DFT results

compound	symmetry	method	volume per atom [A^3/atom]
LiNbO<sub>5</sub>Pb<sub>2</sub>	P4mm	vdW-DF-cx	14.8